Simulation summary

crystal  case  theory  remark  result
regular In-O bond near the boundary between an amorphous SiO2 layer and its amorphous InGaZnO4 underlayer (model 2)  0.4 Å into the amorphous SiO2 from interface 1, total charge 0, reaction: In-O + H2O → In-OH + H-O  r²SCAN + harmonic transition-state theory  one path at one site in one model; the bonds that change differ from those named; an end point may not be fully relaxed; the path dips below its end; only H's modes are counted, with one too many at the saddle; no tunnelling; not checked against measurements  kinetic isotope effect on the reverse rate constant, kH/kD, at 125 °C 1.2; kinetic isotope effect on the reverse rate constant, kH/kD, at 400 °C 1.1
bare Mo(110)  full inhibitor layer of 3-hexyne (bound by hexyne → C6H9* + ½ H2), 1.54 nm² cell, 3.3 molecules per nm²  r²SCAN+rVV10  -  mean d(C-Mo) of the bonds to the surface 2.26 angstrom; mean Bader charge summed over the atoms of a molecule's largest adsorbed fragment -1.37 e; Δμz of the cell relative to the uninhibited surface, with z along the outward normal and positive meaning positive end outward 1.15 e Å